Ag2Zn6Al in C2/c
functional: r2SCAN
Ag 4d orbital occupancy per atom: 9.8
occupied Ag 4d band center relative to the Fermi level: -5.42 eV
Zn 3d orbital occupancy per atom: 10
occupied Zn 3d band center relative to the Fermi level: -7.97 eV
Al 3p orbital occupancy per atom: 3.5
occupied Al 3p band center relative to the Fermi level: -4.34 eV